Simulation summary

Task: estimate the rev-vdW-DF2 result for Y2LaCaTe4 [P2/m, No. 10] (ε_[001] = +0.8%, uniaxial).
Answer: volume 31.1 Å³/atom

Task: estimate the r²SCAN result for GaCu2Sc2 [P4/mbm, No. 127] (remark: doubtful: the k-mesh, or the interpolation on it, may be too coarse).
Answer: density of states N(E) averaged over approximately E_F ± 0.2 eV 0.674 states/eV per atom

Q: What does PBEsol+SOC give for Pd4Mn3 [C2/m, No. 12] (remark: not the ground state)?
A: The magnetization M is 1.89 μB per atom.

Task: estimate the HSE result for AlMo2Co3 [P4/mmm, No. 123] (same cell size and shape as Ti3Mo2Al).
Answer: computed band gap 0.00 eV